First-principles data

r²SCAN+rVV10 run on isolated slab with 6 metal-atom layers built from bulk P21/c ZrO2 in the (-111) orientation, unpassivated, 1 Sn on Zr sites per 44 Å² surface cell, dopants in the subsurface cation layer (remark: this method missed its lab check) finished: segregation energy from the film's middle (negative if favorable) = -0.052 eV per Sn
PBEsol on r²SCAN+rVV10 geometries run on freestanding Ga2O3 membrane with (100) faces and 6 cation layers, taken from the β polymorph (C2/m), indexed on a 12.2 × 3.0 × 5.8 Å cell, 2×1 cell, bare, doped with 1 Sn for Ga and 1 N for O per 35 Å² cell, dopants in the outermost cation layer (remark: the same calculation in r2SCAN+rVV10 missed its lab check) finished: segregation energy from the film's middle (negative if favorable) = 0.118 eV per Sn